Computed values

| Formula | Symmetry | Functional | Result |
|---|---|---|---|
| Si$_5$GeP$_8$ | R$\bar{3}$m | r2SCAN | ρ 3.142 g/cm3; nearest-neighbor distance averaged over all atoms 2.321 angstrom; lattice parameter a 7.037 angstrom; lattice constant c 17.04 angstrom; average distance d$_{avg}$ from Ge to the 4 nearest atoms 2.450 angstrom; average distance d$_{avg}$ from Si to the 4 nearest atoms 2.342 angstrom |
| IrMoNbTi | F$\bar{4}$3m | r2SCAN | ρ 11.34 g/cm3; nearest-neighbor distance averaged over all atoms 2.733 angstrom; lattice parameter a 6.311 angstrom; mean Ir-site bond distance (CN = 8) 2.733 angstrom |